Computed values

RPBE//r2SCAN+rVV10 run on Si(100)-(2×1), with one H on each dimer atom, after replacing 1.7 H per nm² by Br, removal of one surface atom as SiBr(g), 1.18 nm² cell (remark: not checked against measurements; an upper bound) finished: removal energy (at the easiest site found, with any ligands taken from the surface) = 5.31 eV
RPBE//r2SCAN+rVV10 run on Br-adsorbed Ge(100) (θ = 6.3 Br/nm², clean starting surface: p(2×2), buckled dimers), removal of one surface atom as GeBr(g), in-plane supercell area: 1.28 nm2 (remark: not checked against measurements; an upper bound) finished: removal energy (at the easiest site found, with any ligands taken from the surface) = 3.21 eV
rev-vdW-DF2//r2SCAN+rVV10 run on Si0.5Ge0.5(100), with OH on each dimer's Si and H on its Ge, on alternate sides of the row, after replacing 3.3 OH per nm² by F, removal of one surface atom as GeF4(g), in-plane supercell area: 1.23 nm2 (remark: not checked against measurements; an upper bound; one random arrangement of the alloy) finished: removal energy (at the easiest site found, with any ligands taken from the surface) = 8.74 eV
r2SCAN+rVV10 run on bare Al(110) following fluorine adsorption, 2.2 × 10¹⁴ cm⁻² F added, removal of one surface atom as AlF(g), in-plane supercell area: 0.90 nm2 (remark: not checked against measurements; an upper bound) finished: removal energy (at the easiest site found, with any ligands taken from the surface) = 2.38 eV